HSE06 predicts that an Os atom occupying an In lattice site in bixbyite indium oxide in Ia-3, #206 (at the In site with 6 O neighbors (average distance 2.18 Å), spin moment 3 μB in the +2 charge state and 2 μB in the +1 charge state) has a generalised configuration coordinate offset ΔQ between the +2 and +1 charge states of 1.55 amu^½ Å and a maximum ionic displacement between the +2 and +1 charge states of 0.10 Å. HSE06-D3(BJ)//r2SCAN+rVV10 predicts that the reaction As(CH3)3(g) → As(CH3)2* + CH3* (dissociative adsorption; As(CH3)2 goes to the As atom and CH3 to the Ga atom) at two bonded surface atoms (bare Ga and bare As) on clean GaAs(110) (1.35 nm² cell) (remark: not checked against measurements) has a reactant adsorption energy (negative if bound) of -1.42 eV and a reaction energy relative to the separated reactants of -1.30 eV. r2SCAN+rVV10 predicts that the reaction BCl3(g) → BCl2* + Cl* (dissociative adsorption) at two top atoms that face each other across a trough (bare Si and bare Si) on H/Si(110) surface, H-covered everywhere but the reaction site (in-plane supercell area 1.25 nm²) has a zero-point energy correction to the reaction energy from the separated reactants to the product of 0.04 eV. transition-state theory on HSE06-D3(BJ)//r2SCAN+rVV10 predicts that the etch step (*Ge)2(*SiH)Ge• + SF4(g) → (*Ge)2(*SiH)GeF + SF3(g) (the dangling bond taking F from SF4) on Si0.5Ge0.5(100)-(2×1):H (one H per dimer atom) (A_cell = 1.22 nm²) (remark: this method missed its lab check on barriers; one random arrangement of the alloy; semilocal DFT tends to lower or remove radicals' barriers) has a log10 of the rate of passage through the TS in s⁻¹ per free site from the gas-phase reactant at 1 Torr and 25 °C of -2.7, a log10 of the rate of passage through the TS in s⁻¹ per free site from the gas-phase reactant at 1 Torr and 250 °C of -0.7, a log10 of the rate of passage through the TS in s⁻¹ per free site from the gas-phase reactant at 1 Torr and 600 °C of 0.5, a decadic logarithm of the barrier-crossing rate constant in s⁻¹ from the adsorbed state at 25 °C of 3.0, a decadic logarithm of the barrier-crossing rate constant in s⁻¹ from the adsorbed state at 250 °C of 7.3 and a decadic logarithm of the barrier-crossing rate constant in s⁻¹ from the adsorbed state at 600 °C of 9.6. HSE06 gives N on O's site in HfZrO4 in Pc (on the O site with 1 Hf + 2 Zr neighbours at a mean 2.11 Å, net spin 0 μB at charge +3 and 1 μB at charge +2, in a metastable form at charge +2) (remark: it has rearranged away from the named sites) a (3+/2+) level relative to the valence band maximum of 1.75 eV and a (3+/2+) level's depth below the conduction band minimum of 3.87 eV. HSE06 on r2SCAN geometries gives a Ga atom (bonded to 5 O; 2.58 Å from the defect) at interstitial H (charge +1; as a hydroxyl; nearest metals Ga at 2.4 Å, Ga at 2.6 Å, Ga at 2.9 Å, Ga at 2.9 Å and In at 3.1 Å) in amorphous In-Ga oxide (In:Ga = 1:5) (remark: such values missed their lab check; a learned potential made the glass; includes a lasting rearrangement of the glass) a C_Q(⁷¹Ga) of 22.5 MHz. PBEsol predicts that a Si-vacancy complex in nickel (lowest-energy structure on the migration pathway) has a m_loc (solute) of -0.1 μ_B and a difference in total spin moment between the defective and perfect supercells, M(defect) − M(perfect) of -3.2 μ_B. harmonic transition-state theory on r2SCAN+rVV10//rev-vdW-DF2 predicts that the reaction SiCl* + H* → HCl* + Si* on Rh(211) (remark: the same calculation in rev-vdW-DF2 missed its lab check on barriers; a lower path, on which other bonds change too, may exist; the path's real top is probably higher; probably too high; only an estimate, as no saddle converged; the slab's lower magnetic state isn't used; a reactant or product has no intact minimum) has a log₁₀(k1/s⁻¹), forward step, per site with θ = 1 for each adsorbed reactant, T = 200 °C of -20.4, a log₁₀(k1/s⁻¹), forward step, per site with θ = 1 for each adsorbed reactant, T = 300 °C of -14.2 and a log₁₀(k1/s⁻¹), forward step, per site with θ = 1 for each adsorbed reactant, T = 400 °C of -9.9.